{"formula": "Au7AgIn2Sb2", "sg": "C2/m", "case": "germanium-on-antimony substitution, 1-in-4 replacement", "xc": "PBEsol", "D(E) averaged from about 0.4 eV below to about 0.4 eV above E_F [states/eV per atom]": 0.386}
{"formula": "Ca5Pd2", "sg": "P-1", "xc": "HSE06", "D(E) averaged from about 0.4 eV below to about 0.4 eV above E_F [states/eV per atom]": 0.495}
{"formula": "K2TiRuO6", "sg": "Fm-3m", "xc": "HSE12s", "D(E) averaged from about 0.4 eV below to about 0.4 eV above E_F [states/eV per atom]": 0.386}
{"formula": "AlB2-type MnB2", "sg": "P6/mmm", "case": "Sn substituting for Mn, 1 in 8", "xc": "WC", "D(E) averaged from about 0.4 eV below to about 0.4 eV above E_F [states/eV per atom]": 0.415, "spin polarisation of the electronic states near the Fermi level [%]": -8.30, "net μ_spin per cell [Bohr magnetons]": 2.599, "largest atomic spin magnetic moment [Bohr magnetons]": 2.799}
{"formula": "FeGa4Al", "sg": "I4/mcm", "case": "cadmium-on-aluminum substitution, 1-in-4 replacement", "xc": "r2SCAN", "D(E) averaged from about 0.4 eV below to about 0.4 eV above E_F [states/eV per atom]": 0.419, "spin polarisation of the electronic states near the Fermi level [%]": -27.01, "net μ_spin per cell [Bohr magnetons]": 6.059, "largest atomic spin magnetic moment [Bohr magnetons]": 1.771}
{"formula": "La2Pd4Zn3In", "sg": "P-4m2", "case": "neutral lanthanum-on-palladium antisite (site 1 of 3), periodic cell with 30 atoms", "xc": "PBEsol", "D(E) averaged from about 0.4 eV below to about 0.4 eV above E_F [states/eV per atom]": 0.623}
{"formula": "LiPtSn", "sg": "F-43m", "xc": "r2SCAN+rVV10", "D(E) averaged from about 0.4 eV below to about 0.4 eV above E_F [states/eV per atom]": 0.436}
{"formula": "GaAl2N2P", "sg": "P3m1", "xc": "WC", "D(E) averaged from about 0.4 eV below to about 0.4 eV above E_F [states/eV per atom]": 0.066}
{"formula": "Heusler NbCo2Al", "case": "neutral interstitial hydrogen atom, periodic cell with 32 atoms", "xc": "PBEsol", "D(E) averaged from about 0.4 eV below to about 0.4 eV above E_F [states/eV per atom]": 0.566, "spin polarisation of the electronic states near the Fermi level [%]": 2.57, "net μ_spin per cell [Bohr magnetons]": 14.96, "largest atomic spin magnetic moment [Bohr magnetons]": 1.018}
{"formula": "CaNi2Al2", "sg": "Fmmm", "xc": "r2SCAN-L", "D(E) averaged from about 0.4 eV below to about 0.4 eV above E_F [states/eV per atom]": 0.568}
{"formula": "Zr6Sn2O", "sg": "P4/mnc", "case": "titanium-on-zirconium substitution (13-fold site), 1-in-24 replacement", "xc": "rev-vdW-DF2", "D(E) averaged from about 0.4 eV below to about 0.4 eV above E_F [states/eV per atom]": 0.724}
{"formula": "Au6Cu7", "sg": "R-3m", "xc": "r2SCAN+SOC", "D(E) averaged from about 0.4 eV below to about 0.4 eV above E_F [states/eV per atom]": 0.309}
{"formula": "Ti3Te2Se", "sg": "C2/m", "xc": "rev-vdW-DF2", "remark": "doubtful: it relaxed to a cell whose proportions differ from the given one's by over 8%", "D(E) averaged from about 0.4 eV below to about 0.4 eV above E_F [states/eV per atom]": 0.781, "mixing enthalpy with respect to P4/nmm TiTe and P4/nmm TiSe [meV/atom]": 9.370}
{"formula": "Sr2CaTaO6", "sg": "P21/c", "xc": "r2SCAN", "D(E) averaged from about 0.4 eV below to about 0.4 eV above E_F [states/eV per atom]": 0.985}
{"formula": "Sc3Co2Al4", "sg": "P-6", "case": "neutral cobalt-on-aluminum antisite (11-fold site), periodic cell with 27 atoms", "xc": "AM05", "D(E) averaged from about 0.4 eV below to about 0.4 eV above E_F [states/eV per atom]": 0.765, "spin polarisation of the electronic states near the Fermi level [%]": -4.19, "net μ_spin per cell [Bohr magnetons]": 0.981, "largest atomic spin magnetic moment [Bohr magnetons]": 0.450}
{"formula": "Ag4Cu", "sg": "C2/m", "xc": "PBEsol", "remark": "doubtful: it relaxed to a cell whose proportions differ from the given one's by over 8%", "D(E) averaged from about 0.4 eV below to about 0.4 eV above E_F [states/eV per atom]": 0.270}
{"formula": "YZnGa5", "sg": "P4/mmm", "case": "neutral gallium-site vacancy (11-fold site), periodic cell with 28 atoms", "xc": "r2SCAN", "D(E) averaged from about 0.4 eV below to about 0.4 eV above E_F [states/eV per atom]": 0.334}
{"formula": "Mn2Ni3Si", "sg": "P6_3/mmc", "case": "copper-on-silicon substitution, 1-in-6 replacement", "xc": "HSE06", "D(E) averaged from about 0.4 eV below to about 0.4 eV above E_F [states/eV per atom]": 0.333, "spin polarisation of the electronic states near the Fermi level [%]": -7.80, "net μ_spin per cell [Bohr magnetons]": 56.81, "largest atomic spin magnetic moment [Bohr magnetons]": 4.261}
{"formula": "Ca2Ir3PdGe4", "sg": "P-4m2", "case": "neutral Ge interstitial, 30-atom cell", "xc": "optB86b-vdW", "D(E) averaged from about 0.4 eV below to about 0.4 eV above E_F [states/eV per atom]": 0.479}
{"formula": "Ir3InAl2", "sg": "P4/mmm", "case": "gallium-on-indium substitution, 1-in-4 replacement", "xc": "HLE17", "D(E) averaged from about 0.4 eV below to about 0.4 eV above E_F [states/eV per atom]": 0.255}
{"formula": "NbW2S3TeSe2", "sg": "Cm", "xc": "r2SCAN+D3(BJ)", "D(E) averaged from about 0.4 eV below to about 0.4 eV above E_F [states/eV per atom]": 0.300, "mixing enthalpy with respect to Cm NbW2S3Te3 and Cm NbW2S3Se3 [meV/atom]": 2.616}
{"formula": "Nb2Ti3C5", "sg": "C2/m", "case": "neutral H interstitial, 30-atom cell", "xc": "PBEsol", "D(E) averaged from about 0.4 eV below to about 0.4 eV above E_F [states/eV per atom]": 0.292}
{"formula": "Zr6GaBi2", "sg": "P-62m", "xc": "HSE06", "D(E) averaged from about 0.4 eV below to about 0.4 eV above E_F [states/eV per atom]": 0.317}
{"formula": "Sc2Rh5B2Si", "sg": "P4/mbm", "case": "aluminum-on-boron substitution, 1-in-8 replacement", "xc": "rMS-RPBEl", "D(E) averaged from about 0.4 eV below to about 0.4 eV above E_F [states/eV per atom]": 0.265}